Crystal & Space group & Method & Remark & Result \\
\hline
scandium hafnium zirconium nitride (ScHf₃Zr₂N₆) & C2/m, #12 & r2SCAN & - & volume-specific absorption cross-section σ_abs/V of a small sphere in H₂O (400–700 nm) 62 μm²/μm³; volume-specific absorption cross-section σ_abs/V of a small sphere in H₂O (700–1350 nm) 1.3 μm²/μm³ \\
dysprosium vanadium oxide (Dy₅V₂O₁₂) & P1̄, #2 & r2SCAN+U & 4f levels left out & computed smallest direct gap 1.05 eV \\
Zr-Ta-Rh compound Zr₅TaRh₆ & C2/m, #12 & r2SCAN & - & volume per atom 17.8 Å³/atom \\
Y₈Sb₃PTe₄ & R3̄m, #166 & r2SCAN+rVV10 & - & DOS at EF with SOC 0.44 per eV per atom \\
Tl2CuHgBr6 & C2/m & r2SCAN+rVV10 shifted to the HSE06 gap & - & nb(589 nm) 1.14; principal refractive index at 589 nm (axis inclined 20° to c) 2.05; refractive index at 589 nm in a direction 10° from the a axis 2.35 \\
Mg-Ir-Sn compound Mg₂Ir₂Sn & Immm, #71 & r2SCAN & - & bulk resistivity times mean free path along the axis where the product is largest 17.9 ×10⁻¹⁶ Ω m² \\
cesium zinc oxide (CsZnO) & Immm, #71 & r2SCAN+rVV10 & - & size of the Zn NMR quadrupolar coupling CQ 53.2 MHz; highest Zn NQR frequency 15.6 MHz; electric field gradient (EFG) Vzz at oxygen nuclei -1.93 ×10²¹ V/m²; asymmetry parameter of the electric field gradient at O 0.86; size of the O NMR quadrupolar coupling CQ 1.19 MHz; highest O NQR frequency 0.323 MHz \\
Sr₂ZnO₂IBr & I4mm, #107 & r2SCAN+rVV10 shifted to the HSE06 gap & - & refractive index in the long-wavelength limit 1.98; ε∞ 3.93; refractive index at a wavelength of 589 nm 2.03; static electronic birefringence 0.030; birefringence (λ = 589 nm) 0.037; V-number 30 \\
CaZrSi₆O₁₅·2H₂O & C2/m, #12 & r2SCAN shifted to the HSE06 gap & - & photon energy at which the direct absorption coefficient reaches 1 μm⁻¹ 7.25 eV; computed absorption onset energy minus bandgap 0.49 eV; photon energy at which the direct absorption coefficient reaches 10 μm⁻¹ 7.39 eV; coefficient of direct absorption for 589 nm light 0.00 per μm; ideal solar cell efficiency for a 0.5 μm thick absorber with direct absorption only 0.0 % \\
Pd-Cd compound Pd₃Cd & I4/mmm, #139 & r2SCAN & - & N(EF) 0.54 per eV per atom \\
RbTaSBr₄ & C2, #5 & r2SCAN+rVV10 & - & G-modulus 8.5 GPa; Young's modulus of elasticity 21.5 GPa; Poisson's ratio 0.26; theoretical density 4.81 g cm⁻³; B 14.5 GPa; universal anisotropy index (5G_V/GR + KV/KR − 6) 2.5 \\
MgWO3(TeO3) & R3 & r2SCAN+rVV10 & - & bandgap pressure coefficient αP -43.8 meV/GPa; computed band gap volume deformation potential 1.90 eV; computed slope of the minimum direct gap vs. ln(V/V0) 2.73 eV; B 43.3 GPa \\
Sr4BiSbO & I4mm & r2SCAN + SOC & - & magnitude of the valence-band spin splitting 0.00 meV; SOC-induced conduction-band spin splitting 0.00 meV \\
Mg-Fe-Ga compound Mg₆FeGa₂ & P6̄2m, #189 & r2SCAN & - & bulk resistivity times mean free path along the axis where the product is largest 22.1 ×10⁻¹⁶ Ω m² \\
thallium scandium selenide (TlScSe₂) & R3̄m, #166 & r2SCAN+rVV10 shifted to the HSE06 gap & - & refractive index in the long-wavelength limit 2.89; ε∞ 8.35; refractive index at a wavelength of 589 nm 3.23; static electronic birefringence 0.144; birefringence (λ = 589 nm) 0.198; photon energy at which the direct absorption coefficient reaches 1 μm⁻¹ 2.49 eV \\
Au4GaSn5 & Immm & r2SCAN & - & energy width ΔE of the hyperbolic window 0.00 eV; interband ε2 averaged over 800–2500 nm 61 \\
scandium zirconium iridium telluride (Sc₃Zr₃IrTe₂) & P6̄2m, #189 & r2SCAN & - & total spin magnetic moment with spin-orbit coupling 0.00 μB per formula unit \\
LiGeF₃ & R3̄, #148 & r2SCAN+rVV10 & - & electric field gradient (EFG) Vzz at lithium nuclei -0.049 ×10²¹ V/m²; asymmetry parameter of the electric field gradient at Li 0.00; size of the Li NMR quadrupolar coupling CQ 0.047 MHz; highest Li NQR frequency 0.024 MHz; electric field gradient (EFG) Vzz at germanium nuclei -18.0 ×10²¹ V/m²; asymmetry parameter of the electric field gradient at Ge 0.00 \\
manganese nickel antimonide (MnNi₉Sb₂) & P4/mmm, #123 & r2SCAN & - & mean atoms-in-molecules (AIM) basin volume for Mn 10.3 Å3; mean atoms-in-molecules (AIM) basin volume for Ni 11.5 Å3; mean atoms-in-molecules (AIM) basin volume for Sb 16.1 Å3 \\
barium calcium tin antimonide (BaCaSnSb₂) & Cmc2₁, #36 & r2SCAN+rVV10 & - & bandgap pressure coefficient αP -19.8 meV/GPa; computed band gap volume deformation potential 0.63 eV; computed slope of the minimum direct gap vs. ln(V/V0) 0.58 eV; B 31.6 GPa \\
Sr-Mg-Ga compound Sr₃MgGa & Cmcm, #63 & r2SCAN & - & real permittivity ε′ at 633 nm -7.2; imaginary part of the relative permittivity at 633 nm 8.2 \\
LaSc3Ag2 & P4/mmm & r2SCAN & - & N(EF) 0.76 per eV per atom \\
BaAsF5 & Pbcm & r2SCAN + SOC & - & magnitude of the valence-band spin splitting 0.00 meV; spin-splitting parameter α of the valence band 0.00 eV Å; SOC-induced conduction-band spin splitting 0.00 meV; spin-splitting coefficient α for conduction electrons 0.00 eV Å \\
Ti5Ru4Cu & P4/mmm & r2SCAN & - & ΔHf -0.67 eV atom⁻¹ \\